| crystal | space group | functional | result |
|---|---|---|---|
| 2H-TaLiSe2 | P63/mmc | HSE06 | theoretical band gap 1.0 eV |
| Y4ZnIn | P4/mmm | r2SCAN | states at the Fermi level 0.62 per eV per atom |
| Zn2NiFe | P4/mmm | r2SCAN | permittivity at 633 nm (ε1) -1.5; permittivity at 633 nm (ε2) 17 |
| Cs2PdN2O4Cl2 | P-1 | r2SCAN | distance to the next valence band 0.00 eV |